cubic TaAgCu$_4$ (space group F$\bar{4}$3m); SevenNet-l3i5 (machine-learned potential); K$_0$ 162 GPa
tetragonal TiFe$_2$In (space group P4/mmm); DFT (PBEsol); K$_0$ 177 GPa
orthorhombic Na$_2$CdSiSeS$_3$ (space group Cmc2$_1$); PET-OMat-S (machine-learned potential); K$_0$ 26 GPa
triclinic K$_2$H$_4$CoS$_2$O$_{10}$ (space group P$\bar{1}$); MACE-MPA-0 (machine-learned potential); K$_0$ 28 GPa
rhombohedral SiI$_3$ (space group R$\bar{3}$); vdW-DF2; K$_0$ 11 GPa
orthorhombic ordered ZrI$_{2.5}$Cl$_{0.5}$ (space group Amm2); r2SCAN+D3(BJ); K$_0$ 12 GPa
rhombohedral Ba$_4$Pd$_4$Li$_3$CdZn$_4$ (space group R3m); DFT (PBEsol); K$_0$ 41 GPa
Sr4AuAg3 (space group Pmm2); DFT (PBEsol) (remark: doubtful: it relaxed to a cell whose proportions differ from the given one's by over 8%); K$_0$ 35 GPa